Calculations on heavily arsenic-doped 3C-SiC (F-43m, doping concentration 1.5×10²¹ cm⁻³, 3.12% Si-site substitution) (neutral dopants arranged periodically, fixed undoped r2SCAN cell, without spin-orbit interaction) with TASK on r²SCAN geometries (remark: the same calculation in HSE06 missed its lab check) yield a height of the Fermi level above the valence band top of 2.634 eV, a m*_e,opt of 0.351 m₀ and an unscreened plasma frequency of 2.44 eV.